Computed values

Calculations on Zr2AuC (No. 194) with TM yield a density of states N(E) averaged over approximately EF ± 0.2 eV of 0.862 states/eV per atom.
With HSE06, we obtain for Ti4CN3 (Amm2) a density of states N(E) averaged over approximately EF ± 0.2 eV of 0.246 states/eV per atom, a spin polarization near EF of 16.14 % and a largest local magnetic moment (spin contribution) of 0.421 μB.
With r²SCAN+SOC, we obtain for Ag6Zn (C2/m) a density of states N(E) averaged over approximately EF ± 0.2 eV of 0.268 states/eV per atom.
With WC, we obtain for Zr6AuGa (No. 200) a density of states N(E) averaged over approximately EF ± 0.2 eV of 0.929 states/eV per atom.